Co (cobalt) (P63/mmc, hexagonal), relaxed [2-1-10] tensile loading at a fixed hydrostatic pressure of 4 GPa, with the pressurized crystal as the stress and strain reference / RPBE / true stress σ at a tensile strain of 1%: 2.43 GPa / true stress σ at a tensile strain of 2.5%: 5.60 GPa / true stress σ at a tensile strain of 5%: 8.93 GPa / true stress σ at a tensile strain of 6.2%: 9.72 GPa / true stress σ at a tensile strain of 7%: 9.83 GPa / true stress σ at a tensile strain of 7.5%: 9.82 GPa
reaction Ti(N(CH3)2)3(Cp)* + H* → Ti(N(CH3)2)3* + CpH* on N/Ti-terminated TiN(100) / r2SCAN+rVV10//rev-vdW-DF2 (remark: the same calculation in rev-vdW-DF2 missed its lab check; the path may rise further; a lower path, on which other bonds change too, may exist; only an estimate, as no saddle converged) / activation energy E_a (reference: reactants adsorbed separately): 2.07 eV
Mg-doped monoclinic HfO2 (P21/c) with Mg on 3.12% of cation sites and charge-compensating vacancies on 1.56% of O sites, Hf31MgO63 SQS supercell, one configuration, matched to the polar phase's (111) plane at +1% biaxial strain, own lowest-energy orientation / HSE06 on r2SCAN+rVV10 geometries (remark: not checked against measurements) / highest occupied electronic level measured from that of the polar Pca2_1 film, with energies lined up at the anions: -0.14 eV / lowest unoccupied level relative to that of the polar Pca21 film, aligned at the anions: -0.04 eV
amorphous InGaZnO4 quenched at 3 K/ps, O atom (bonded to 1 In, 1 Ga and 2 Zn; 3.89 Å from the defect) at interstitial H (charge +1; as a hydroxyl; nearest metals In at 2.5 Å, In at 2.7 Å, In at 2.7 Å, Zn at 2.7 Å and Ga at 2.7 Å) / HSE06 on r2SCAN geometries (remark: such values missed their lab check; a learned potential made the glass) / C_Q(¹⁷O): 3.24 MHz
a 2-atom Cu cluster on Si(100)-(2×1), with one OH and one H on each dimer, and every OH on the same side of the row, lowest form found, unreacted with the surface / r2SCAN+rVV10 (remark: this method missed its lab check; an atom lies within the surface; includes the cost of raising sunken adatoms to the surface) / binding energy per atom relative to isolated adatoms (positive = bound): 0.25 eV / dissociation energy for loss of one atom as an isolated adatom: 0.49 eV
third transition state in the aqueous cleavage of the Si-N bond of Si(NH2)2F-NHSiH3 (a cluster model of silicon nitride) by water, 2 further explicit waters, in pure water, associative path; at this point: H transfer / ωB97M-V/SMD//B3LYP-D4 / Wiberg bond index (WBI) for the Si-N bond to the departing group: 0.52 / IAO charge on the central Si atom: 1.82 e / IAO partial charge of the leaving nitrogen atom: -1.02 e
AlMe2Cl adsorbed on GaN(10-10), with one NH2 on each top Ga and one H on each top N, 1.01 intact molecules per nm² / HSE06-D3//r2SCAN+rVV10 (remark: not checked against measurements; counts from the monomer, though the vapour can be largely dimers) / adsorption energy (negative if bound): -2.08 eV
elementary step cyclo[CCCHCHCH]* ⟶ CCHCHCHC* on the Al-terminated (110) facet of Al3Ti / harmonic transition-state theory on r2SCAN+rVV10//rev-vdW-DF2 (remark: the same calculation in rev-vdW-DF2 missed its lab check on barriers) / log10 of the forward rate constant in s⁻¹ at 200 °C: 6.6 / log10 of the forward rate constant in s⁻¹ at 300 °C: 7.8 / log10 of the forward rate constant in s⁻¹ at 400 °C: 8.6 / log10 k_r (s⁻¹) for the reverse reaction at 300 °C: 11.0
Si40O40N18C10H14 model of amorphous SiOCN with 11 at.% hydrogen, one CH4 molecule, at one cell's bottleneck, in a ring of 8 Si, 1 C, 2 N and 5 O atoms, centred 2.04 Å from the nearest atom of the undisturbed glass, closest contact H to H 1.89 Å, at the transition state / r2SCAN+rVV10 (remark: the glass is a bond-switching model) / net charge of the molecule from Bader analysis: 0.00 e / longest intramolecular bond length: 1.091 angstrom / largest shift in position of a host atom: 0.26 angstrom / ΔE_strain of the amorphous host: 0.17 eV
amorphous indium gallium zinc oxide with an atomic ratio of In:Ga:Zn = 5:1:6, Zn atom (bonded to 5 O; to 4 O without the defect; 3.72 Å from the defect) at an O vacancy holding one H (charge -1; as H on metal; the missing O was bonded to 4 In; nearest metals In at 1.7 Å, In at 2.2 Å, In at 2.3 Å, In at 2.6 Å and In at 3.7 Å) / HSE06 on r2SCAN geometries (remark: such values missed their lab check; a learned potential made the glass; it may ionize in a larger cell; metals trap two of the electrons, and in HSE06 such forms are almost never as stable as charge +1) / ⁶⁷Zn C_Q: -26.7 MHz
the 180° domain wall on (10-10) in wurtzite AgI, the zigzag inversion boundary IDB* / RPA@r2SCAN on r2SCAN+rVV10 geometries (remark: not checked against measurements; a lower form on the path isn't counted; in a short cell, with convergence untested) / domain-wall migration barrier per unit area: 69.0 mJ/m²
monoclinic (P21/c) Hf0.5Zr0.5O2 with Si on 3.12% of the cation sites and uncompensated vacancies on 3.12% of the O sites, stress-free, one quasi-random Zr16Hf15SiO62 cell / r2SCAN+rVV10 / lattice angle β: 99.7 ° / volume per cation: 34.54 Å³